Calculated properties

- O_i near the a-La2O3/a-SiO2 interface, 2.0 Å into the amorphous SiO2 from interface 1, bonded to 1 La + 1 O + 1 Si at charge 0, bonded to 2 Si at charge -2: r2SCAN (remark: one site in one model; a metastable level in HSE06; the defect moves or rebonds away from this site; not converged with the cell's size; its depth differs with its charge; the same calculation in HSE06 missed its lab check) thermodynamic transition level ε(0/-1) relative to the valence band maximum of amorphous La2O3 1.03 eV